Simulation summary

compound & system & functional & remark & areal density of Hf(film)–Ru(electrode) contacts [per nm²] & minimum d(Hf–Ru) across the interface (film Hf, electrode Ru) [Å] & interatomic distance averaged over Hf(film)···Ru(electrode) contacts [Å] \\
\hline
ferroelectric Pca2_1 Hf$_{0.5}$Zr$_{0.5}$O$_{2}$(111) film sandwiched between Ru(0001) electrodes under short-circuit conditions & 6 cation planes thick, ordered alloy, hcp Ru strained to fit the film, abrupt single-domain model, polarization counted from cubic fluorite, with Sn in place of all the outermost cations at its top interface, polarized toward the top interface, at the interface that the polarization points away from & r²SCAN+rVV10 & not checked against measurements & 15.5 & 3.01 & 3.43 \\